C6H8Ag2N4O6S (#2) | r2SCAN+rVV10 | principal component of the electric field gradient at the sulfur site: 0.60 ×10²¹ V/m² | electric field gradient asymmetry η at the sulfur nucleus: 0.83 | S quadrupolar coupling constant C_Q (absolute value): 1.01 MHz | maximum sulfur nuclear quadrupole resonance (NQR) frequency: 0.563 MHz
RbNaOsO4 (#82) | DFT-r2SCAN | electron occupation of the 4p subshell per rubidium atom: 6.0 | VBM-referenced center of mass of the occupied Rb 4p partial DOS: -10.30 eV | electron occupation of the 5d subshell per osmium atom: 5.1 | VBM-referenced center of mass of the occupied Os 5d partial DOS: -5.40 eV | electron occupation of the 2p subshell per oxygen atom: 4.8 | VBM-referenced center of mass of the occupied O 2p partial DOS: -3.74 eV
MnPd3Sn (#15) | DFT-r2SCAN | ρλ along the worst axis: 25.9 ×10⁻¹⁶ Ω m²
La4MgAl2 (R-3m) | DFT-r2SCAN | electronic DOS at the Fermi energy: 0.97 per eV per atom
ordered Hg0.5Cd0.5At2 (#115) | r2SCAN+rVV10 | ⟨q_Bader⟩(Hg): 0.29 e | ⟨q_Bader⟩(Cd): 0.69 e | ⟨q_Bader⟩(At): -0.25 e
Y3AgZn8 (#160) | DFT-r2SCAN | calculated energy band gap: 0.0 eV
Ta2Co2In (#127) | DFT-r2SCAN | mean Co spin magnetic moment including the spin polarization it induces: 0.75 Bohr magnetons
YbAsS (#62) | DFT-r2SCAN | electronic DOS at the Fermi energy: 1.36 per eV per atom